DFT results

Q: What does r2SCAN+rVV10 give for monoclinic As2Se3(010) with a hexagonal Hf(10-11) overlayer (remark: this method failed a lab check: work of separation)?
A: The work of interfacial separation is 3.22 J/m2.

Q: What does r2SCAN meta-GGA give for Sc3GaN (scandium gallium nitride) (space group Pm-3m, no. 221)?
A: The r2SCAN work of adhesion to Mg(0001) is 1.31 J/m2 and the ratio of work of adhesion to work of cohesion for the interface with Mg(0001) (DFT-r2SCAN) is 1.075.

Task: estimate the r2SCAN+rVV10 with HSE06 band edges result for Cc Cu2SnS3(010) on I-42d CuGaS2(110).
Answer: E_v(film) - E_v(substrate) 0.641 eV and E_c(film) - E_c(substrate) -0.940 eV

Task: estimate the r2SCAN+rVV10 result for tetragonal TeO2(100) with a tetragonal Ba4Sb2O(001) overlayer.
Answer: work of interfacial separation 1.42 J/m2, shortest distance across the interface 2.53 angstrom and interfacial dipole shift -0.223 eV

Q: What does r2SCAN+rVV10 give for I41/amd HfSiO4(110) on P2/c YTaO4(010)?
A: The work of interfacial separation is 1.28 J/m2, the shortest distance across the interface is 2.04 angstrom and the interfacial dipole shift is 0.332 eV.

Task: estimate the r2SCAN+rVV10 result for CsCl-type ErMg(110) with a cubic MgPd(110) overlayer.
Answer: work of interfacial separation 2.39 J/m2, shortest distance across the interface 2.74 angstrom and contact potential across the interface 0.458 eV

Q: What does r2SCAN+rVV10 give for cubic Xe(111) with a trigonal CaMg2Bi2(0001) overlayer?
A: The work of interfacial separation is 0.139 J/m2, the shortest distance across the interface is 3.60 angstrom and the interfacial dipole shift is 0.262 eV.

Q: What does r2SCAN meta-GGA give for FeAsTe (space group P21/c, no. 14)?
A: The volume is 17.9 A^3/atom.

Q: What does r2SCAN meta-GGA give for the (1 1 0) surface plane of Zr3SiO8 (space group I-42m, no. 121)?
A: The E_surf is 1.48 J/m2.

Task: estimate the r2SCAN+rVV10 with HSE06 band edges result for cubic InP(110) covered by cubic BN(110).
Answer: E_v(film) - E_v(substrate) -2.45 eV and E_c(film) - E_c(substrate) 1.96 eV

Q: What does r2SCAN+rVV10 with HSE06 band edges give for Pmna PdP2O6(210) on Fd-3m Ge(100)?
A: The E_v(film) - E_v(substrate) is -1.81 eV and the E_c(film) - E_c(substrate) is 1.47 eV.

Q: What does r2SCAN+rVV10 with HSE06 band edges give for tetragonal AgInS2(101) covered by tetragonal InGaSb2(100) [zincblende (110)]?
A: The E_v(film) - E_v(substrate) is 1.18 eV and the E_c(film) - E_c(substrate) is -0.165 eV.

Q: What does r2SCAN+rVV10 with HSE06 band edges give for chalcopyrite CuBS2(103) covered by orthorhombic Ca2Si(100)?
A: The E_v(film) - E_v(substrate) is 1.92 eV and the E_c(film) - E_c(substrate) is -0.143 eV.

Q: What does r2SCAN+rVV10 give for orthorhombic perovskite YScO3(100) with a TiSi2(021) (Cmcm) overlayer?
A: The shortest distance across the interface is 1.73 angstrom and the interfacial dipole shift is 1.97 eV.

Task: estimate the r2SCAN+rVV10 with HSE06 band edges result for P-3m1 TiTe2(0001) on Pn-3m Cu2O(111) (remark: this method failed a lab check: a barrier's change between two metals on one substrate).
Answer: electron barrier height 1.15 eV and hole barrier height 0.803 eV

Task: estimate the r2SCAN+rVV10 with HSE06 band edges result for cubic Si(110) covered by trigonal CaZn2P2(0001), coincidence cell 4.
Answer: E_v(film) - E_v(substrate) 0.0472 eV and E_c(film) - E_c(substrate) 0.428 eV

Q: What does r2SCAN+rVV10 with HSE06 band edges give for hexagonal Pm(0001) on a tetragonal CdZnTe2(112) [zincblende (110)] substrate (remark: this method failed a lab check: a barrier's change between two metals on one substrate; 4f levels left out)?
A: The electron barrier height is 0.233 eV and the hole barrier height is 1.30 eV.

Task: estimate the r2SCAN+rVV10 result for hexagonal InGaO3(10-12) with a cubic InSb(110) overlayer.
Answer: work of interfacial separation 0.814 J/m2, shortest distance across the interface 2.09 angstrom and interfacial dipole shift -1.24 eV

Q: What does r2SCAN+rVV10 give for rhombohedral InF3(01-12) with a tetragonal Pt2Si(100) overlayer (remark: this method failed a lab check: work of separation)?
A: The work of interfacial separation is 0.597 J/m2.

Task: estimate the r2SCAN+rVV10 with HSE06 band edges result for PtSSe on MoTeS.
Answer: E_c(top layer) - E_c(bottom layer) 0.750 eV

Task: estimate the r2SCAN+rVV10 with HSE06 band edges result for P3121 BaZnO2(01-12) on F-43m ScNiSb(100).
Answer: E_v(film) - E_v(substrate) -2.88 eV and E_c(film) - E_c(substrate) 0.738 eV

Task: estimate the r2SCAN+rVV10 result for tetragonal Cu2CdSiTe4(103) with a wurtzite-stannite Cu2MgSiS4(010) overlayer.
Answer: work of interfacial separation 0.281 J/m2, shortest distance across the interface 2.29 angstrom and interfacial dipole shift -0.0573 eV

Task: estimate the HSE06 + spin-orbit coupling result for the interface of In0.5Ga0.5As0.5625Sb0.4375 with InGaSb (In fraction 0.5) on GaSb(001).
Answer: E_c(second layer) - E_c(first layer) 0.486 eV, E_v(first layer) - E_v(second layer) -0.398 eV, theoretical energy gap of the first layer 0.241 eV and theoretical energy gap of the second layer 0.328 eV

Task: estimate the r2SCAN+rVV10 with HSE06 band edges result for cubic BaSnO3(100) covered by trirutile ZnSb2O6(100).
Answer: E_v(film) - E_v(substrate) -1.07 eV and E_c(film) - E_c(substrate) -0.845 eV